crystal & symmetry & method & result \\
\hline
CaLiIn5 & P4/mmm & r²SCAN & mass per unit volume 5.981 g/cm^3; average nearest-neighbor distance 2.965 Å; a-axis lattice constant 4.792 Å; c-axis lattice parameter 7.508 Å; average Li-site bond length (8 nearest neighbors) 2.845 Å \\
TaVIr2O8 & Immm & r²SCAN & mass per unit volume 9.537 g/cm^3; average nearest-neighbor distance 1.971 Å; a-axis lattice constant 6.185 Å; b lattice parameter 6.446 Å; c-axis lattice parameter 6.501 Å; average Ta-site bond length (6 nearest neighbors) 1.984 Å \\
Au6CdAg & Cmmm & r²SCAN & mass per unit volume 16.41 g/cm^3; average nearest-neighbor distance 2.915 Å; a-axis lattice constant 5.829 Å; b lattice parameter 8.296 Å; c-axis lattice parameter 5.867 Å; average Cd-site bond length (12 nearest neighbors) 2.929 Å \\
Pb3As4 & P-43m & r²SCAN & mass per unit volume 7.186 g/cm^3; average nearest-neighbor distance 2.745 Å; a-axis lattice constant 5.971 Å; average Pb-site bond length (4 nearest neighbors) 2.745 Å \\
BaMgAg2Ga & Imm2 & GGA-PBEsol & mass per unit volume 6.245 g/cm^3; average nearest-neighbor distance 2.826 Å; a-axis lattice constant 4.207 Å; b lattice parameter 4.653 Å; c-axis lattice parameter 12.15 Å; average Ga-site bond length (5 nearest neighbors) 2.717 Å \\
AlBP2 & Cm & r²SCAN & mass per unit volume 2.616 g/cm^3; average nearest-neighbor distance 2.094 Å; a-axis lattice constant 12.96 Å; b lattice parameter 3.488 Å; c-axis lattice parameter 6.239 Å; interaxial angle β in the conventional cell 116.2 ° \\
Sc5P4As & Immm & r²SCAN & mass per unit volume 3.675 g/cm^3; average nearest-neighbor distance 2.660 Å; a-axis lattice constant 3.780 Å; b lattice parameter 5.351 Å; c-axis lattice parameter 18.93 Å; mean interatomic distance between scandium and its 6 nearest neighbouring atoms 2.675 Å \\
In5AlP4As2 & P3m1 & r²SCAN & mass per unit volume 4.647 g/cm^3; average nearest-neighbor distance 2.436 Å; a-axis lattice constant 4.158 Å; c-axis lattice parameter 20.88 Å; average In-site bond length (4 nearest neighbors) 2.644 Å \\
MgAu3B & Amm2 & r²SCAN & mass per unit volume 12.55 g/cm^3; average nearest-neighbor distance 2.286 Å; a-axis lattice constant 3.536 Å; b lattice parameter 5.577 Å; c-axis lattice parameter 8.400 Å; Au-site bond distance averaged over the first neighbor shell 2.235 Å \\
BAl2PAs2 & I-4m2 & GGA-PBEsol & mass per unit volume 3.602 g/cm^3; average nearest-neighbor distance 2.257 Å; a-axis lattice constant 3.717 Å; c-axis lattice parameter 16.39 Å; average B-site bond length (4 nearest neighbors) 2.177 Å \\
Ti3Mo3AgAl & R3 & r²SCAN & mass per unit volume 7.390 g/cm^3; average nearest-neighbor distance 2.549 Å; a-axis lattice constant 7.111 Å; c-axis lattice parameter 8.718 Å; average Ag-site bond length (12 nearest neighbors) 2.823 Å \\
Cu3CdZn2S6 & P3m1 & r²SCAN & mass per unit volume 4.501 g/cm^3; average nearest-neighbor distance 2.301 Å; a-axis lattice constant 3.752 Å; c-axis lattice parameter 18.95 Å; average S-site bond length (4 nearest neighbors) 2.326 Å \\